Calculated properties

Q: What does r2SCAN+U and HSE06 give for UNaCs₂Cl₆ in Fm3̄m (remark: has imaginary modes)?
A: The high-frequency dielectric constant is 2.65, the refractive index is 1.63, the Δn is 0.000, the reflectance in the transparent region below the gap is 0.057, the optical polarizability is 27.9 Å³ per formula unit and the ω_LO,max is 274 1/cm.